HfVCrN<sub>3</sub> [I4mm, no. 107] was studied in DFT (PBEsol) (remark: doubtful), where its volume per atom equals 9.7 Å3/atom. MoW [R-3m, no. 166] (at 3 GPa) was studied in DFT (PBEsol), where its volume strain ε<sub>V</sub> equals -1.076 %. Within SevenNet-l3i5 (machine-learned potential), SnGeSSe [P3m1, no. 156] is found to have a compression modulus of 31 GPa. HfTiO4 [P-4m2] was studied in DFT (PBEsol), where its volume per atom equals 10.3 Å3/atom. Within DFT (PBE), ZnCd<sub>2</sub>MgSe<sub>4</sub> [I-4, no. 82] (+1.2% isotropic strain within the (001) plane) is found to have a hole effective mass (harmonic mean over directions) of 0.261 m_e, an energy difference ΔE with respect to the unstrained lattice of 0.977 meV per atom and an average in-plane stress (tensile positive) of 0.549 GPa. Within GFN1-xTB (tight binding), AlGa<sub>2</sub>In<sub>2</sub>P<sub>5</sub> [R3m, no. 160] (remark: without LO-TO splitting) is found to have a highest Γ-point phonon frequency of 390 1/cm. GeScInSe4 [I-4m2, tetragonal] ((001)-plane biaxial strain: +1%) was studied in revPBE, where its calculated band gap E<sub>g</sub> equals 0.00 eV. ScGaAl2O6 [Cm] was studied in DFT (PBEsol), where its electron effective mass equals 0.39 m_e. SnGeSi<sub>2</sub>O<sub>8</sub> [Pmmm, no. 47] was studied in RPBE, where its hole effective mass (harmonic mean over directions) equals 1.677 m_e. NiCo<sub>2</sub>Fe [P4/mmm, no. 123] was studied in DFT-LDA, where its total magnetic moment per atom equals 1.43 μB/atom. CuNaSe [P4/nmm, no. 129] was studied in RPBE, where its lowest zone-centre optic mode frequency (negative when imaginary) equals 49.89 1/cm. BiRuY [F-43m, no. 216] was studied in DFT (PBE), where its elastic modulus C<sub>44</sub> equals 27.97 GPa, its ν (Hill average) equals 0.334, its aggregate compressional wave velocity V<sub>P</sub> equals 3.876 km s⁻¹, its transverse sound velocity v<sub>t</sub> of the polycrystalline aggregate equals 1.937 km s⁻¹ and its Debye temperature from elastic wave velocities equals 222.4 K. L10 CuNi [P4/mmm, no. 123] (-2.4% isotropic strain within the (001) plane) was studied in DFT (PBEsol) (remark: doubtful), where its N(E) within ~0.2 eV of E<sub>F</sub> equals 1.058 states/eV per atom. Within DFT-LDA, TiZrPb<sub>2</sub>O<sub>6</sub> [I4mm, no. 107] (-1% strain applied along the [100] axis) is found to have a calculated min. direct gap of 2.665 eV. MoZr<sub>3</sub>Si<sub>4</sub> [Pm, no. 6] was studied in SCAN (remark: doubtful: it includes the strain energy of another functional's geometry), where its E<sub>f</sub> equals -0.71 eV/atom. Al<sub>4</sub>In<sub>2</sub>N<sub>3</sub>As<sub>3</sub> [Cm, no. 8] was studied in DFT (PBEsol), where its E<sub>f</sub> equals -0.45 eV/atom.